harmonic transition-state theory on optB88-vdW//rev-vdW-DF2 gives (CH₃)₂NNH₂* dissociation into CH₃N(CH₂)NH₂* + H* on the Rh(111) surface at an acac coverage of 1.9 nm⁻² (1.57 nm² cell, acac: acetylacetonate) (remark: the same calculation in rev-vdW-DF2 missed its lab check on clean surfaces' barriers; the barrier may be too high, as the path starts above the reactants' lowest state; may be too fast, as any rise to the separated fragments isn't counted) a log10 k_f(200 °C) in s⁻¹ of 5.4, a log10 k_f(300 °C) in s⁻¹ of 6.8 and a log10 k_f(400 °C) in s⁻¹ of 7.8.
harmonic transition-state theory on r²SCAN+rVV10//rev-vdW-DF2 predicts that the elementary step HCHO* → CH₂* + O* on the Ru(0001) surface precovered by 3.1 Me-amd nm⁻² (1.59 nm² cell, Me-amd: N,N'-dimethylacetamidinate) (remark: the same calculation in rev-vdW-DF2 missed its lab check on clean surfaces' barriers) has a log10 k_f(200 °C) in s⁻¹ of 3.1, a log10 k_f(300 °C) in s⁻¹ of 4.8, a log10 k_f(400 °C) in s⁻¹ of 6.1 and a log10 of the site-normalized backward rate constant in s⁻¹ at unit coverages, 300 °C of -5.8.
harmonic transition-state theory on rev-vdW-DF2 predicts that the reaction Ni(acac)2* → Ni(CH3C(O)CC(CH3)O)(acac)* + H* on Al/Ni-terminated NiAl(110) precovered with 1.2 acac per nm² (1.64 nm² cell, acac: acetylacetonate) (remark: this method missed its lab check on clean surfaces' barriers; the barrier may be far too high, as the path may not begin at the reactant's lowest pose; may be too fast, as any rise to the separated fragments isn't counted) has a log10 k_f(200 °C) in s⁻¹ of -8.7, a log10 k_f(300 °C) in s⁻¹ of -5.0 and a log10 k_f(400 °C) in s⁻¹ of -2.4.
harmonic transition-state theory on optB88-vdW//rev-vdW-DF2 predicts that the reaction CH3CH2CH2C* → CH3CH2CHC* + H* on Co/Si-terminated CoSi2(110) (remark: the same calculation in rev-vdW-DF2 missed its lab check on barriers) has a log10 k_f(200 °C) in s⁻¹ of 4.2, a log10 k_f(300 °C) in s⁻¹ of 5.7, a log10 k_f(400 °C) in s⁻¹ of 6.7 and a log10 of the site-normalized backward rate constant in s⁻¹ at unit coverages, 300 °C of 6.8.
harmonic transition-state theory on rev-vdW-DF2 predicts that C–O bond scission in CO* to give C* and O* on Mo(110) at a precoverage of 8.9 Cl/nm² (1.12 nm² cell) (remark: this method missed its lab check on clean surfaces' barriers; the barrier may be too high, as the path starts above the reactants' lowest state) has a log10 k_f(200 °C) in s⁻¹ of -1.8, a log10 k_f(300 °C) in s⁻¹ of 0.6 and a log10 k_f(400 °C) in s⁻¹ of 2.4.
harmonic transition-state theory on r²SCAN+rVV10//rev-vdW-DF2 gives the AlCl₂F–Cl bond-breaking step AlCl₃F* → AlCl₂F* + Cl* on Al-terminated D023-ZrAl₃(110) (remark: the same calculation in rev-vdW-DF2 missed its lab check on barriers; no saddle, as the path falls straight to the products) a log10 k_f(200 °C) in s⁻¹ of 13.0, a log10 k_f(300 °C) in s⁻¹ of 13.1, a log10 k_f(400 °C) in s⁻¹ of 13.1 and a log10 of the site-normalized backward rate constant in s⁻¹ at unit coverages, 300 °C of 8.5.
harmonic transition-state theory on RPBE//rev-vdW-DF2 gives the reaction Ru(C6H6)(chd)* → Ru(cyclo[CCHCHCHCHCH])(chd)* + H* on Al-terminated RuAl(100) precovered with 14.9 Al per nm² (1.61 nm² cell, chd: 1,3-cyclohexadiene) (remark: the layer is metastable; may be too fast, as any rise to the separated fragments isn't counted; the reactant is unbound in this method, so this means little) a log10 k_f(200 °C) in s⁻¹ of 0.4, a log10 k_f(300 °C) in s⁻¹ of 2.5 and a log10 k_f(400 °C) in s⁻¹ of 3.9.
harmonic transition-state theory on RPBE//rev-vdW-DF2 predicts that the surface reaction of adsorbed AlH(CH₃)₂I with adsorbed Cu, giving adsorbed AlH(CH₃)I and Cu(CH₃), on the mixed Al/Cu-terminated (101) face of θ-CuAl₂ (remark: a bond is so stretched that an adsorbate may be little more than its pieces; the barrier may be far too high, as the path may not begin at the reactant's lowest pose; only an estimate, as no saddle converged; further bonds break past the saddle) has a lg(k_f/s⁻¹) at 200 °C, site-normalised, unit coverages of -0.4, a lg(k_f/s⁻¹) at 300 °C, site-normalised, unit coverages of 1.8 and a lg(k_f/s⁻¹) at 400 °C, site-normalised, unit coverages of 3.3.